Calculated properties

1. slab model of the monoclinic HfO2 (101) surface (P21/c, free-standing, 3 cation layers), zero adsorbate coverage: one-shot HSE06 on r²SCAN+rVV10 orbitals and geometries (remark: not checked against measurements; the film left that phase as it relaxed, and what it became depends on the search; the k-mesh can miss a band edge) ionization energy averaged over both surfaces 9.84 eV, computed Eg (counting any surface states) 6.77 eV
2. freestanding (100)-oriented nonpolar Pbcn Hf0.5Zr0.5O2 thin film with a thickness of 6 cation layers, clean film at a biaxial strain of -3%, Hf planes alternating with Zr planes, indexed to a 4.9 × 5.7 × 5.2 Å bulk cell: r²SCAN+rVV10 (remark: not checked against measurements; it may have no barrier to the lower form; only metastable; the k-mesh can miss a band edge) E_vac − E_VBM at the surface with the higher E_vac 7.18 eV, ionisation energy I measured to the lower of the slab's two vacuum levels 6.92 eV, electron affinity Eea of the termination with the higher vacuum energy 3.50 eV, electron affinity (EA) on the lower-vacuum-level side 3.24 eV